First-principles data

Within revTPSS, Nb4W2SiGe3 (Amm2) (remark: doubtful: it includes the strain energy of another functional's geometry) is found to have a mixing enthalpy with respect to P4/mbm Nb2WSi2 and P4/mbm Nb2WGe2 of 0.515 meV/atom.